Calculated properties

monoclinic IrNb₄Pd₃Si₄ [Pm, no. 6], neutral C interstitial (Cᵢ), cell size N_atoms = 24 | r2SCAN+SOC | D(E) averaged from about 0.4 eV below to about 0.4 eV above EF 0.487 states/eV per atom
rhombohedral ordered In₀.₅Ga₀.₅P₀.₂₅Sb₀.₇₅ [R3̄m, no. 166] | PBEsol | D(E) averaged from about 0.4 eV below to about 0.4 eV above EF 0.484 states/eV per atom
tetragonal BFe₂ [I4/mcm, no. 140], Ga on the B site (GaB), doped with 25% gallium | LDA | D(E) averaged from about 0.4 eV below to about 0.4 eV above EF 0.924 states/eV per atom | spin polarisation near the Fermi level -11.77 % | net spin magnetisation per cell 13.69 μ_B | maximum site-projected spin moment 1.704 μ_B
IrGa2 [P-62m], Sn substituting for Ga (12-fold site), 1 in 18 | r2SCAN+SOC | D(E) averaged from about 0.4 eV below to about 0.4 eV above EF 0.282 states/eV per atom
Zr6RhSb2 [P31m] | HSE06 | D(E) averaged from about 0.4 eV below to about 0.4 eV above EF 0.563 states/eV per atom
trigonal C₄HfSi₂Ta [P3m1, no. 156], N on the C site (NC) (next to 3 Hf and 1 Ta), doped with 6.25% nitrogen | vdW-DF3-opt2 | D(E) averaged from about 0.4 eV below to about 0.4 eV above EF 0.249 states/eV per atom
tetragonal SiTa₂ [I4/mcm, no. 140], Fe on the Si site (FeSi), on 1 of 8 sublattice sites | HSE06 | D(E) averaged from about 0.4 eV below to about 0.4 eV above EF 0.419 states/eV per atom
cubic ordered LuSe₀.₂₅S₀.₇₅ [Pm3̄m, no. 221] | HSE06 | D(E) averaged from about 0.4 eV below to about 0.4 eV above EF 0.342 states/eV per atom | arithmetic mean of the Voigt and Reuss shear moduli 38.79 GPa | polycrystalline Young's modulus (Hill) 103.4 GPa | ΔE_mix vs. Fm3̄m LuS and Fm3̄m LuSe 22.07 meV per atom | Voigt-Reuss-Hill Poisson ratio ν_VRH 0.333 | speed of sound (longitudinal, polycrystalline) 4.148 km s⁻¹
CsCl-type CoSi, In on the Co site (InCo), doped with 12.5% indium | LDA | D(E) averaged from about 0.4 eV below to about 0.4 eV above EF 0.750 states/eV per atom | maximum site-projected spin moment 0.000 μ_B | spin polarisation near the Fermi level -1.93 %
tetragonal Ba₂Ge₃NiPt₄ [P4̄m2, no. 115] | PBEsol | D(E) averaged from about 0.4 eV below to about 0.4 eV above EF 0.758 states/eV per atom
tetragonal Al₄Cu₅ [I4/mmm, no. 139] | AM05 | D(E) averaged from about 0.4 eV below to about 0.4 eV above EF 0.309 states/eV per atom
α-OSn [P4/nmm, no. 129], Cd on the Sn site (CdSn), on 1 of 16 sublattice sites | r2SCAN+rVV10 | D(E) averaged from about 0.4 eV below to about 0.4 eV above EF 0.041 states/eV per atom